Cs$_{2}$Li$_{2}$S$_{4}$Zr in C222, H interstitial by the study of a defect in HSE06 (on r²SCAN+rVV10's structures) -> defect acceptor charge transition level (CTL) relative to E$_{V}$ from the HSE06 hybrid functional 2.26 eV, HSE06-calculated depth ΔE of the deepest defect level from the closer of E$_{c}$ and E$_{v}$ 1.66 eV, H$_{i}$ donor depth below the CBM, calculated with the HSE06 hybrid functional 1.66 eV
HgBe2Se3 in Fdd2, (010) surface by r²SCAN+rVV10 -> electron affinity (semilocal DFT) 3.85 eV, ionization potential (semilocal DFT) 5.88 eV
Cd$_{2}$Se$_{3}$TeZn$_{2}$ in C2 by r²SCAN with spin-orbit coupling -> split-off energy Δ$_{0}$ at the VBM in r²SCAN 0.503 eV, r²SCAN spin-splitting energy ΔE at the VBM 0.000 meV, linear spin-splitting coefficient at the valence band maximum (r2SCAN) 0.05 eV Å, r2SCAN Rashba fraction of the VBM spin texture 0.00 %, CBM spin splitting (r2SCAN) 0.000 meV
B$_{2}$Fe$_{5}$P in I4/mcm, (001) facet by DFT-r2SCAN -> r2SCAN-calculated adsorption energy E$_{ads}$ for COOH -0.99 eV, r2SCAN-calculated adsorption energy E$_{ads}$ for HCOO -1.53 eV, r2SCAN adsorption energy difference (COOH minus HCOO) 0.547 eV
BaO$_{2}$Sn in Pbcm by r²SCANh -> enthalpy of formation -2.19 eV/atom
1T-Li$_{2}$MnO$_{2}$ by DFT-r2SCAN -> rigidity modulus 59 GPa, Young's modulus (Y) 151 GPa
rock-salt BaS in Fm-3m by DFT-r2SCAN -> enthalpy of formation -2.43 eV/atom [measured: formation enthalpy -108.1 kcal/mol (298 K)]
DyMg$_{5}$Sb$_{4}$ in P-3m1 by DFT-r2SCAN -> enthalpy of formation -0.62 eV/atom
Cu$_{2}$Lu$_{2}$Sn in P4/mbm, (310) facet by DFT-r2SCAN -> surface energy per unit area 1.39 J/m^2
HfGeO4 in I41/a, start: r²SCAN by GW (G0W0@r²SCAN) -> theoretical energy band gap 6.86 eV
CdMgO$_{6}$Ti$_{2}$ in R3 by G0W0 with spin-orbit coupling -> theoretical energy band gap 5.26 eV
CoTeY$_{4}$ in Pnma by r²SCAN+rVV10 -> E$_{surf}$ for the lowest-energy termination of the most easily formed face 0.93 J/m^2
HfZn$_{4}$ in I4/m by DFT-r2SCAN -> theoretical density 9.31 g/cm3, decomposition energy ΔE$_{d}$ (compound minus competing phases) 175 meV atom⁻¹, cohesive energy per atom 2.49 eV/atom, DOS(E$_{F}$) 0.55 per eV per atom
V12Al3C8 in P63/mcm by DFT-r2SCAN -> surface energy of the most stable facet and termination in the C-rich limit 1.64 J/m^2, C-rich-limit work function ϕ of the energetically favoured termination of the easiest-to-form face 4.22 eV
wurtzstannite CdCu$_{2}$GeS$_{4}$, gap: HSE06, wavelength: 589, thickness: 500 by DFT-r2SCAN -> theoretical Kane energy at the minimum direct band gap 0.94 eV
Ca$_{2}$In$_{2}$O$_{5}$ in Ima2 by DD-r²SCANH with spin-orbit coupling -> lowest direct band-to-band transition energy minus band gap in DD-r2SCANH 0.00 eV
Ag$_{2}$GeHgS$_{3}$Te in Cm by r²SCAN+rVV10 -> net magnetization 0.00 μB per atom
Al$_{15}$BGe$_{16}$O$_{48}$ in P3 by DFT-r2SCAN -> cell volume per atom 11.7 Å^3/atom
KAuO in I4/mmm by DFT-HSE06 -> theoretical energy band gap 2.76 eV
Ag$_{2}$Al$_{2}$S$_{3}$Te in C2 by r²SCAN+rVV10 -> theoretical density 4.45 g/cm3, decomposition energy ΔE$_{d}$ (compound minus competing phases) 70 meV atom⁻¹, cohesive energy per atom 3.94 eV/atom
orthorhombic Bi$_{2}$O$_{5}$Si in Cmc2$_{1}$, spin-paired calculation by DFT-r2SCAN -> enthalpy of formation -1.99 eV/atom
HfPtZn2 in Fm-3m, (311) surface by DFT-r2SCAN -> E$_{vac}$ − E$_{F}$ 4.27 eV
BF$_{5}$Mn in C2/c by r²SCAN+U -> bulk modulus B$_{0}$ 25 GPa
Ir$_{2}$Si in Pnma, (112) facet by DFT (LDA) -> E$_{vac}$ − E$_{F}$ 5.23 eV
KGdS2 in R-3m by DFT-r2SCAN -> rigidity modulus 29 GPa, Young's modulus (Y) 73 GPa
TbPdGe in Imm2 by DFT-r2SCAN -> cell volume per atom 19.5 Å^3/atom
Ca$_{2}$CdO$_{4}$Sr in Cmmm by r²SCAN+rVV10 -> rigidity modulus 63 GPa, Young's modulus (Y) 162 GPa
Ge$_{2}$HfZr$_{2}$ in P4/mbm, (310) facet by r²SCAN+rVV10 -> surface energy per unit area 2.20 J/m^2
chalcopyrite As$_{2}$MgSi by DFT-HSE06 -> cell volume per atom 23.4 Å^3/atom
HfNZr$_{4}$ in C2/c by DFT-r2SCAN -> net magnetization 0.00 μB per atom
FeGe$_{16}$O$_{56}$Y$_{15}$ in Cm by DFT-r2SCAN -> theoretical density 5.91 g/cm3, decomposition energy ΔE$_{d}$ (compound minus competing phases) 4 meV atom⁻¹, cohesive energy per atom 6.05 eV/atom
Hg2ZnSe2S in Cmc21 by DFT-HSE06 -> theoretical energy band gap 0.81 eV